First-principles data

Fe3Zn4 in I4/mmm; DFT (r2SCAN); largest atom-resolved magnetic moment 2.84 μB; μ_0M_s 1.03 T; unsigned degree of spin polarisation at E_F 50 %; E(lowest non-FM order) − E(FM) 11 meV per magnetic atom
Mg₈Sn (211) in I4/mmm; DFT (r2SCAN); E_vac − E_F 3.68 eV
Sc₃GaN in Pm3̄m; DFT-PBEsol; calculated E_gap 0.00 eV
Ca₃Rh₄Sn₄ (110) in I4̄3m; DFT (r2SCAN); surface energy per unit area 1.13 J/m2
La₃InO₆ in R3̄; DFT (r2SCAN); atomic volume 16.9 Å3/atom
In₄AsP₃ in P4̄3m, Be interstitial; the study of a defect (r2SCAN+rVV10, against HSE06's band edges); mid-gap defect formation energy in the most favourable chemical-potential limit 1.57 eV; interstitial formation energy at mid-gap (elemental reference) 1.49 eV
CsGeTaS₅ in P1̄; hybrid DFT (HSE06); calculated direct band gap 1.84 eV; calculated band gap with SOC 1.83 eV; vs measured: CsGeTaS5 (triclinic): band gap = 1.99 eV
L12 Ni3Pt in Pm-3m, neutral Pt vacancy; DFT (r2SCAN); vacancy-induced change in total magnetic moment -1.15 μB
Mg7Hg8CdO16 in C2/m; B3LYP; ΔH_f -1.49 eV/atom
cubic RuO₄ (310); DFT (r2SCAN); surface energy per unit area 0.07 J/m2
Co₆Si₂B (101̄0) in P6̄2m; DFT (r2SCAN); surface energy per unit area 2.16 J/m2
Ag₂Ga₂Se₃S in C2; r2SCAN+rVV10; net magnetization 0.00 μB per atom
UPtGa in P-62m; DFT (r2SCAN); calculated E_gap 0.00 eV; vs measured: band gap = 0 eV (ZrNiAl type, a metal, no gap)
Li₅NbO₅ in C2/m; DFT (r2SCAN); net magnetization 0.00 μB per atom
inverse trirutile Mn₂TeO₆ in P4₂/mnm; r2SCAN+rVV10; G-modulus 77 GPa; E-modulus 203 GPa
CoHf₂N₂ in I4/mmm, neutral missing N atom; DFT (r2SCAN); vacancy-induced change in total magnetic moment 0.92 μB